compound & space group & case & method & remark & result \\
\hline
cubic RuAl & Pm-3m, No. 221 & randomly distributed O interstitials, 6.1 defects per 100 lattice sites, static lattice, directionally averaged & LDA + Kubo-Greenwood on PBEsol geometries & not checked against measurements & ρ$_0$ 43.4 μΩ·cm; ρ$_{res}$/c (c = defect concentration) 7.1 μΩ cm per % of sites \\
tetragonal W$_2$N & I4$_1$/amd, No. 141 & Si randomly substituted for W, 5% of W sites, equivalent to 3.1 per 100 total lattice sites, no thermal vibrations, isotropic average & LDA + Kubo-Greenwood on PBEsol geometries & not checked against measurements; many defects may have changed form on relaxing & ρ$_0$ 74.1 μΩ·cm; ρ$_{res}$/c (c = defect concentration) 24 μΩ cm per % of sites \\
Al3Zr & I4/mmm & antisite disorder, D023 structure, long-range order parameter 0.90, where 1 is ordered and 0 random, atoms at rest, averaged over directions & PBEsol + Kubo-Greenwood & not checked against measurements & ρ$_0$ 120 μΩ·cm \\
trigonal Ta$_2$N & P-3m1, No. 164 & Ti randomly substituted for Ta, 5% of Ta sites, equivalent to 3.0 per 100 total lattice sites, no thermal vibrations, isotropic average & LDA + Kubo-Greenwood on PBEsol geometries & not checked against measurements; the extrapolation to zero broadening is over 20% unsure; may be somewhat high, as the method gives the perfect crystal a resistivity too & ρ$_0$ 3.7 μΩ·cm; ρ$_{res}$/c (c = defect concentration) 1.2 μΩ cm per % of sites \\
hexagonal VSi$_2$ & P6$_2$22, No. 180 & random distribution of silicon vacancies, 5% of Si sites, equivalent to 3.2 per 100 total lattice sites, no thermal vibrations, isotropic average & PBEsol + Kubo-Greenwood & not checked against measurements; the host has few or slow carriers, so it may be off severalfold & ρ$_0$ 127 μΩ·cm; ρ$_{res}$/c (c = defect concentration) 40 μΩ cm per % of sites \\
orthorhombic TiSi$_2$ & Fddd, No. 70 & random distribution of silicon vacancies, 9% of Si sites, equivalent to 6.2 per 100 total lattice sites, no thermal vibrations, isotropic average & LDA + Kubo-Greenwood on PBEsol geometries & not checked against measurements & ρ$_0$ 109 μΩ·cm; ρ$_{res}$/c (c = defect concentration) 18 μΩ cm per % of sites \\
tetragonal MoSi$_2$ & I4/mmm, No. 139 & random distribution of molybdenum vacancies, 17% of Mo sites, equivalent to 5.8 per 100 total lattice sites, no thermal vibrations, isotropic average & r²SCAN + Kubo-Greenwood on PBEsol geometries & not checked against measurements; over 15% unsure, as the sampled cells differ; the cells have too few levels near the Fermi level for a sure extrapolation; the true value may be far higher, owing to localization; it may even be an insulator; the host has few or slow carriers, so it may be off severalfold & ρ$_0$ 1370 μΩ·cm; ρ$_{res}$/c (c = defect concentration) 240 μΩ cm per % of sites \\
PtSi in amorphous form & - & melt-and-quench structure, atoms held fixed & LDA + Kubo-Greenwood on PBEsol geometries & the same calculation in r2SCAN missed its lab check on glasses; a learned potential made the glass & ρ$_{res}$ 204 μΩ·cm \\
Al5Mo & R-3c & randomly placed Al atoms on Mo sites, 6.2 per 100 lattice sites, or 38% of the Mo sites, atoms at rest, averaged over directions & LDA + Kubo-Greenwood on PBEsol geometries & not checked against measurements & ρ$_0$ 99.5 μΩ·cm; ρ$_{res}$/c (c = defect concentration) 16 μΩ cm per % of sites \\
tetragonal CuAl$_2$ & I4/mcm, No. 140 & Al randomly substituted for Cu, 9% of Cu sites, equivalent to 2.9 per 100 total lattice sites, no thermal vibrations, isotropic average & LDA + Kubo-Greenwood on PBEsol geometries & not checked against measurements; the extrapolation to zero broadening is over 20% unsure; may be somewhat high, as the method gives the perfect crystal a resistivity too & ρ$_0$ 2.9 μΩ·cm; ρ$_{res}$/c (c = defect concentration) 1.0 μΩ cm per % of sites \\
orthorhombic NiSi & Pnma, No. 62 & Pt randomly substituted for Ni, 6% of Ni sites, equivalent to 3.1 per 100 total lattice sites, no thermal vibrations, isotropic average & r²SCAN + Kubo-Greenwood on PBEsol geometries & not checked against measurements; the extrapolation to zero broadening is over 20% unsure & ρ$_0$ 7.0 μΩ·cm; ρ$_{res}$/c (c = defect concentration) 2.2 μΩ cm per % of sites \\
orthorhombic IrSi & Pnma, No. 62 & Si randomly substituted for Ir, 24% of Ir sites, equivalent to 12.0 per 100 total lattice sites, no thermal vibrations, isotropic average & PBEsol + Kubo-Greenwood & not checked against measurements; the true value may be far higher, owing to localization; part may come from the host's own distortion; a cell changed shape, which a film might not allow & ρ$_0$ 398 μΩ·cm; ρ$_{res}$/c (c = defect concentration) 33 μΩ cm per % of sites \\
Al3Sc & Pm-3m & randomly placed Al atoms on Sc sites, 12.0 per 100 lattice sites, or 48% of the Sc sites, atoms at rest, averaged over directions & LDA + Kubo-Greenwood on PBEsol geometries & not checked against measurements & ρ$_0$ 43.6 μΩ·cm; ρ$_{res}$/c (c = defect concentration) 3.6 μΩ cm per % of sites \\
tetragonal Al$_3$V & I4/mmm, No. 139 & V randomly substituted for Al, D022 structure, 6.2 per 100 lattice sites, or 8% of the Al sites, begun with parallel moments, atoms at rest, averaged over directions, two spin channels in parallel & r²SCAN + Kubo-Greenwood on PBEsol geometries & not checked against measurements; spin mixing could raise it; unreliable and perhaps mostly an artifact, as the method gives even the perfect crystal a sizable resistivity; the host has few or slow carriers, so it may be off severalfold; some moments ended antiparallel, which may not be the lowest order; this functional tends to overestimate metals' moments & ρ$_0$ 406 μΩ·cm; ρ$_{res}$/c (c = defect concentration) 65 μΩ cm per % of sites \\
cubic NiSi$_2$ & Fm-3m, No. 225 & Ge randomly substituted for Si, 18% of Si sites, equivalent to 12.1 per 100 total lattice sites, no thermal vibrations, isotropic average & LDA + Kubo-Greenwood on PBEsol geometries & not checked against measurements; the extrapolation to zero broadening is over 20% unsure & ρ$_0$ 10.2 μΩ·cm; ρ$_{res}$/c (c = defect concentration) 0.84 μΩ cm per % of sites \\
TiC & Fm-3m & randomly placed H atoms on C sites, 12.0 per 100 lattice sites, or 24% of the C sites, atoms at rest, averaged over directions & LDA + Kubo-Greenwood on PBEsol geometries & not checked against measurements & ρ$_0$ 202 μΩ·cm; ρ$_{res}$/c (c = defect concentration) 17 μΩ cm per % of sites \\
cubic Ir & Fm-3m, No. 225 & randomly distributed O interstitials, 12.0 defects per 100 lattice sites, static lattice, directionally averaged & PBEsol + Kubo-Greenwood & not checked against measurements & ρ$_0$ 59.5 μΩ·cm; ρ$_{res}$/c (c = defect concentration) 5.0 μΩ cm per % of sites \\
hexagonal WC & P-6m2, No. 187 & random distribution of carbon vacancies, 24% of C sites, equivalent to 11.8 per 100 total lattice sites, no thermal vibrations, isotropic average & r²SCAN + Kubo-Greenwood on PBEsol geometries & not checked against measurements & ρ$_0$ 171 μΩ·cm; ρ$_{res}$/c (c = defect concentration) 15 μΩ cm per % of sites \\
tetragonal Al$_3$Nb & I4/mmm, No. 139 & Nb randomly substituted for Al, DO22 structure, 12.0 defects/100 lattice sites = 16% of Al positions, stationary atoms, avg. over all directions & LDA + Kubo-Greenwood on PBEsol geometries & not checked against measurements; may be somewhat high, as the method gives the perfect crystal a resistivity too; the host has few or slow carriers, so it may be off severalfold & ρ$_0$ 236 μΩ·cm; ρ$_{res}$/c (c = defect concentration) 20 μΩ cm per % of sites \\
TaC & Fm-3m & randomly placed S atoms on C sites, 12.0 per 100 lattice sites, or 24% of the C sites, atoms at rest, averaged over directions & PBEsol + Kubo-Greenwood & not checked against measurements & ρ$_0$ 95.7 μΩ·cm; ρ$_{res}$/c (c = defect concentration) 8.0 μΩ cm per % of sites \\
Al$_8$Mo$_3$ in amorphous form & - & melt-and-quench structure, atoms held fixed & LDA + Kubo-Greenwood on PBEsol geometries & the same calculation in r2SCAN missed its lab check on glasses; a learned potential made the glass & ρ$_{res}$ 272 μΩ·cm \\
Ni$_3$Si in amorphous form & - & melt-and-quench structure, atoms held fixed & LDA + Kubo-Greenwood on PBEsol geometries & the same calculation in r2SCAN missed its lab check on glasses; one sample is partly crystalline; a learned potential made the glass & ρ$_{res}$ 88.1 μΩ·cm \\
Co & P63/mmc & randomly placed interstitial C atoms, 12.0 per 100 lattice sites, begun with parallel moments, atoms at rest, averaged over directions, two spin channels in parallel & LDA + Kubo-Greenwood on PBEsol geometries & not checked against measurements; spin mixing could raise it; functionals differ widely on it & ρ$_0$ 41.7 μΩ·cm; ρ$_{res}$/c (c = defect concentration) 3.5 μΩ cm per % of sites \\
Co$_{65}$Al$_{35}$ in amorphous form & - & melt-quenched, begun with parallel moments, atoms at rest, two spin channels in parallel & LDA + Kubo-Greenwood on PBEsol geometries & the same calculation in PBEsol missed its lab check on glasses; spin mixing could raise it; one sample is partly crystalline; a learned potential made the glass & ρ$_{res}$ 119 μΩ·cm \\
tetragonal Ru$_2$Al$_3$ & I4/mmm, No. 139 & Ru randomly substituted for Al, 5% of Al sites, equivalent to 3.0 per 100 total lattice sites, no thermal vibrations, isotropic average & LDA + Kubo-Greenwood on PBEsol geometries & not checked against measurements; over 15% unsure, as the sampled cells differ; run without spin, though such a defect may be magnetic & ρ$_0$ 116 μΩ·cm; ρ$_{res}$/c (c = defect concentration) 39 μΩ cm per % of sites \\
OsAl & Pm-3m & randomly placed Os atoms on Al sites, 6.1 per 100 lattice sites, or 12% of the Al sites, atoms at rest, averaged over directions & PBEsol + Kubo-Greenwood & not checked against measurements; run without spin, though such a defect may be magnetic; spin-orbit coupling, which is left out, would probably raise it & ρ$_0$ 50.4 μΩ·cm; ρ$_{res}$/c (c = defect concentration) 8.2 μΩ cm per % of sites \\
orthorhombic LuSi & Cmcm, No. 63 & random distribution of lutetium vacancies, 12% of Lu sites, equivalent to 6.2 per 100 total lattice sites, no thermal vibrations, isotropic average & r²SCAN + Kubo-Greenwood on PBEsol geometries & not checked against measurements & ρ$_0$ 129 μΩ·cm; ρ$_{res}$/c (c = defect concentration) 21 μΩ cm per % of sites \\
cubic HfN & Fm-3m, No. 225 & B randomly substituted for N, 24% of N sites, equivalent to 12.0 per 100 total lattice sites, no thermal vibrations, isotropic average & PBEsol + Kubo-Greenwood & not checked against measurements & ρ$_0$ 28.4 μΩ·cm; ρ$_{res}$/c (c = defect concentration) 2.4 μΩ cm per % of sites \\
tetragonal Hf$_2$Si & I4/mcm, No. 140 & Hf randomly substituted for Si, 19% of Si sites, equivalent to 6.2 per 100 total lattice sites, no thermal vibrations, isotropic average & r²SCAN + Kubo-Greenwood on PBEsol geometries & not checked against measurements & ρ$_0$ 186 μΩ·cm; ρ$_{res}$/c (c = defect concentration) 30 μΩ cm per % of sites \\
tetragonal Mo$_2$N & I4$_1$/amd, No. 141 & random distribution of molybdenum vacancies, 9% of Mo sites, equivalent to 6.2 per 100 total lattice sites, no thermal vibrations, isotropic average & LDA + Kubo-Greenwood on PBEsol geometries & not checked against measurements; the perfect host distorts too; even the perfect host changes shape in PBEsol, so it may not keep this structure & ρ$_0$ 138 μΩ·cm; ρ$_{res}$/c (c = defect concentration) 22 μΩ cm per % of sites \\
OsSi & Pm-3m & randomly placed Os atoms on Si sites, 6.1 per 100 lattice sites, or 12% of the Si sites, atoms at rest, averaged over directions & PBEsol + Kubo-Greenwood & not checked against measurements; run without spin, though such a defect may be magnetic; spin-orbit coupling, which is left out, would probably raise it & ρ$_0$ 154 μΩ·cm; ρ$_{res}$/c (c = defect concentration) 25 μΩ cm per % of sites \\
cubic RuSi & Pm-3m, No. 221 & random distribution of ruthenium vacancies, 24% of Ru sites, equivalent to 11.8 per 100 total lattice sites, no thermal vibrations, isotropic average & LDA + Kubo-Greenwood on PBEsol geometries & not checked against measurements; over 15% unsure, as the sampled cells differ & ρ$_0$ 104 μΩ·cm; ρ$_{res}$/c (c = defect concentration) 8.8 μΩ cm per % of sites \\